Simulation summary

Compound & Case & Functional & Remark & Mean S-Mo ICOHP for added S bonded to 3 Mo [eV] & Average covalent bond order ICOBI between S and Mo for newly added S bonded to 3 Mo \\
\hline
bare Mo(110) following sulfur adsorption, 4.8 × 10¹⁴ cm⁻² S added & 0.84 nm² supercell & r2SCAN+rVV10 & from a provisional projection & -3.21 & 0.55 \\